The (C_O–Be_Ga) defect complex in beta-Ga₂O₃ (charge +1, on the O site with 3 Ga at 1.84 to 1.94 Å and the Ga site with 4 O at 1.84 to 1.87 Å, atom: Be with 2 O at 1.52 to 1.55 Å and 1 C at 1.68 Å, part of the defect) was studied in r2SCAN ΔSCF (remark: such values missed their lab check, which had only other elements), where its Be 1s core-level shift with respect to Be_Ga in the -1 charge state equals -0.12 eV.

Within HSE06 ΔSCF on r2SCAN geometries, an O atom (neighbours Ga at 1.79 Å (which has 4 O), In at 2.03 Å (4 O), Zn at 2.12 Å (4 O); 2.84 Å from the defect) at interstitial H (charge -1; as H on metal; nearest metals Ga at 1.7 Å, In at 2.1 Å, Zn at 3.5 Å, Ga at 3.6 Å and Ga at 3.8 Å) in amorphous In-Ga-Zn oxide (In:Ga:Zn = 1:2:1) (remark: not checked against measurements; a learned potential made the glass; usually not the lowest form at this charge; includes a lasting rearrangement of the glass; without the cell's charged background, about 0.2 eV higher per unit of positive charge) is found to have an O 1s binding energy relative to the average for oxygen in the defect-free film of -0.42 eV.